Computed values

When the product complex of the gas-phase protolysis RuH(O)F3 + H2 → RuH2(O)F2 + HF (singlet) is calculated with ωB97X-D3(BJ) (remark: a species has a lower, rearranged form), the entropy relative to the separated reactants at 298 K and 1 bar is -86.4 J/(mol K).
We ran ωB97X-D3(BJ) on an intermediate of the gas-phase ligand exchange AlH(C2H5)2 + BH3 → AlH2(C2H5) + BH2CH2CH3 (singlet, with both the old and the new bonds) and found that its entropy relative to the separated reactants at 298 K and 1 bar is -166.6 J/(mol K), its bond length d_Al–B of the additional bond between the two reacting species is 2.14 angstrom, its MBO(Al–B) for the additional bond between reactants 1 and 2 is 0.40 and its Hirshfeld charge of the first reactant fragment is 0.22 e.
We ran ωB97X-D3(BJ) on the gas-phase SnH(CH3)3···BH3 adduct formed prior to ligand exchange to SnH2(CH3)2 and BH2CH3 (singlet state) and found that its entropy relative to the separated reactants at 298 K and 1 bar is -126.1 J/(mol K), its bond length d_Sn–B of the additional bond between the two reacting species is 2.47 angstrom, its MBO(Sn–B) for the additional bond between reactants 1 and 2 is 0.31, its bond length d_H–B of the additional bond between the two reacting species is 1.29 angstrom, its MBO(H–B) for the additional bond between reactants 1 and 2 is 0.58 and its Hirshfeld charge of the first reactant fragment is 0.31 e.
We ran ωB97X-D3(BJ) on an intermediate of the gas-phase ligand exchange NbBr5 + Al(N(CH3)2)3 → Nb(N(CH3)2)Br4 + Al(N(CH3)2)2Br (in the singlet state, with the new bonds and those yet to be cleaved) and found that its entropy relative to the separated reactants at 298 K and 1 bar is -202.5 J/(mol K) and its Hirshfeld charge of the first reactant fragment is 0.12 e.